First-principles data

formula & symmetry & system & method & calculated electronic band gap [eV] \\
\hline
gallium(III) chloride (GaCl$_3$) & C2/m, No. 12 & - & r²SCAN+D4 & 4.77 \\
TlBe$_2$(BO$_3$)F$_2$ & R32, No. 155 & - & r²SCAN & 4.78 \\
CsLi$_3$F$_4$ & P4/nmm, No. 129 & - & HSE & 7.88 \\
Be$_4$ReN$_5$ & Cc, No. 9 & - & r²SCAN & 1.67 \\
Na$_2$C$_2$O$_4$(CO$_3$) & P-1, No. 2 & - & r²SCAN & 3.98 \\
TlScThF$_8$ & Amm2, No. 38 & - & r²SCAN+rVV10 & 4.28 \\
RbBrCl$_2$ & Cccm, No. 66 & - & HSE & 2.81 \\
KF$_3$ & R-3m, No. 166 & - & HSE & 4.64 \\
rubidium hexafluorobismuthate (RbBiF$_6$) & P4$_2$/mcm, No. 132 & - & PBE0 & 6.48 \\
Be2AlCN & R3m & - & HSE & 2.09 \\
AgAuF4 & P4/mcc & - & HSE & 3.13 \\
ordered Cd$_{0.5}$Zn$_{0.5}$O$_{2}$H$_{2}$ & P2$_{1}$ & non-spin-polarized & r²SCAN+D4 & 2.53 \\